We ran HSE on Na$_{4}$Fr$_{4}$Te$_{3}$Se [I4mm, no. 107] (under uniaxial strain of +3% in the [110] direction) (remark: without LO-TO splitting) and found that its highest zone-center phonon is 178 cm-1.
We ran r²SCAN on Fe3RuAl8 [Immm] and found that its transverse speed of sound in a polycrystal is 4.989 km/s and its elastic Debye temperature is 700.6 K.
When BaSe$_{2}$S [P-42$_{1}$m, no. 113] (under uniaxial strain of -1% in the [100] direction) is calculated with mBEEF, the energy relative to the unstrained cell is 0.193 meV/atom and the uniaxial stress, positive in tension is -0.262 GPa.
We ran rVV10 on NiCo$_{2}$FeN [P4/mmm, no. 123] and found that its magnetic moment is 1.20 μB/atom.
When InCr$_{4}$ [I4/m, no. 87] is calculated with GGA-PBEsol, the calculated band gap is 0.00 eV.
We ran r²SCAN on Cs$_{2}$SbOF$_{5}$ [I4mm, no. 107] (cell parameters taken from Cs$_{2}$BiOF$_{5}$) (remark: without LO-TO splitting) and found that its highest zone-center phonon is 795 cm-1.
When AgCd$_{3}$Ta$_{6}$ [Amm2, no. 38] is calculated with LDA (remark: doubtful: it includes the strain energy of another functional's geometry), the formation energy is 0.15 eV/atom.
We ran SCAN on Al$_{2}$PtV [P4/mmm, no. 123] and found that its density of states within about 0.2 eV of the Fermi level is 0.577 states/eV per atom and its mean Fermi velocity is 3.880 10⁵ m/s.
We ran GGA-PBEsol on Sr2TlInBr5Cl [P1] (remark: doubtful: two programs disagree under PBEsol) and found that its hole mass (harmonic mean over directions) is 5.258 m_e.
We ran HSE on PtScY [P4/nmm, no. 129] and found that its formation energy is -1.02 eV/atom.
We ran r²SCAN on Li2SrTiO4 [I-42m] and found that its formation energy is -2.92 eV/atom.
When La2Rh4Zn5In [Cmmm] is calculated with PET-OMat-S (machine-learned potential), the bulk modulus is 98 GPa.
When Tl$_{2}$K$_{2}$Rb$_{3}$CsTe$_{4}$ [Pm, no. 6] is calculated with r²SCAN, the formation energy is -0.97 eV/atom.
We ran rSCAN on RuZr$_{2}$Si$_{2}$ [P4/mbm, no. 127] and found that its formation energy is -0.97 eV/atom.
When Ga$_{3}$ZnLa [I-4m2, no. 119] is calculated with MACE-MPA-0 (machine-learned potential), the lowest optical phonon at the zone centre (negative if imaginary) is 22.95 cm⁻¹.
We ran r²SCAN on GaIn$_{3}$S$_{4}$Te$_{2}$ [Cm, no. 8] and found that its density is 4.319 g/cm³, its mean distance to the nearest neighbour is 2.452 Å, its lattice constant a is 12.85 Å, its lattice constant b is 7.612 Å, its lattice constant c is 7.430 Å and its β of the conventional cell is 122.4 °.